Simulation summary

formula, functional, result
"CoSi2 on Si, type B, Cu first, doped to 3 × 10²⁰ cm⁻³", GGA-PBEsol, work of separation 2.61 J/m²; Fermi level's depth in the slab's own bands 0.00 eV
Zr₃Si₅ contact to 2.5 × 10²⁰ cm⁻³ doped Si with 1/3 monolayer of Ga in atomic plane 1, GGA-PBE, work of separation 2.48 J/m²
"TiN on 2.4 nm HfO2 and 0.7 nm SiO2, cap plane with 1 Sc, contact plane with 4 W, second plane with 2 O", PBEsol rigid separation, work of separation 4.51 J/m²
"WC–HfO₂–SiO₂ trilayer (HfO₂ thickness 2.3 nm, SiO₂ thickness 0.5 nm, cap-plane Y count 1, O-plane N count 3)", PBEsol rigid separation, work of separation 7.79 J/m²
"Y3Si5 on Si, 1/3 Sn in plane 1, doped to 2.5 × 10²⁰ cm⁻³", GGA-PBEsol, work of separation 2.80 J/m²
"HfN on 1.8 nm HfO2 and 0.5 nm SiO2, cap plane with 1 Sr, oxygen plane with 3 N", GGA-PBEsol, work of separation 6.79 J/m²
"TiC gate on 1.8 nm HfO₂ with a 0.4 nm SiO₂ interfacial layer, 2 N in the oxygen plane and 4 Hf in the plane of contact", GGA-PBE, work of separation 6.53 J/m²
"NbN/HfO₂(1.4 nm)/SiO₂(0.8 nm) (cap plane: 1 Al, O plane: 3 N, contact plane: 4 W, 2nd plane: 4 C)", GGA-PBE, work of separation 7.21 J/m²
"TaC gate on 2.5 nm HfO₂ with a 0.5 nm SiO₂ interfacial layer, 3 N in the oxygen plane and 4 V in the plane of contact", GGA-PBE, work of separation 6.33 J/m²